Calculated properties

Calculations on the reaction N-H* + Hf(MeCp)2Me2 → N-Hf(MeCp)2Me* + CH4 (Hf(MeCp)2Me2 = dimethylbis(methylcyclopentadienyl)hafnium) on a-Si3N4 with 4.3 NH2/nm² and 4.3 NH/nm² (2.33 nm² surface unit cell, gas-phase pressure of 10 Pa) with transition-state theory on optB88-vdW//r2SCAN+rVV10 (remark: r2SCAN+rVV10 missed its lab check on sticking probabilities; its edge-sharing tetrahedra may be unusually reactive; one patch of a glass that a learned potential made; the slab has a lower form) yield a lg(r_net / s⁻¹) per site, competing pathways excluded, T = 150 °C of -3.7, a lg(r_net / s⁻¹) per site, competing pathways excluded, T = 250 °C of -3.6, a lg(r_net / s⁻¹) per site, competing pathways excluded, T = 350 °C of -3.5 and a lg(r_net / s⁻¹) per site, competing pathways excluded, T = 450 °C of -3.5. With transition-state theory on r2SCAN+rVV10, we obtain for the reaction OH* + PhSH → SPh* + H2O (PhSH = benzenethiol) on methylated a-SiO2 representing SiOCH, with surface densities of 2.8 nm⁻² for Si-CH3 and 1.4 nm⁻² for OH (1.45 nm² surface unit cell, gas-phase pressure of 10 Pa) (remark: this method missed its lab check on sticking probabilities; one patch of a glass that a learned potential made; the slab may have a lower form) a lg(r_net / s⁻¹) per site, competing pathways excluded, T = 150 °C of -13.6, a lg(r_net / s⁻¹) per site, competing pathways excluded, T = 250 °C of -11.2, a lg(r_net / s⁻¹) per site, competing pathways excluded, T = 350 °C of -9.6 and a lg(r_net / s⁻¹) per site, competing pathways excluded, T = 450 °C of -8.4.